DFT results

[DFT-HSE06] TlBS2 (R-3m, no. 166): calculated electronic band gap = 2.5 eV
[DFT-HSE06] Yb2OS2 (P21/c): calculated electronic band gap = 2.0 eV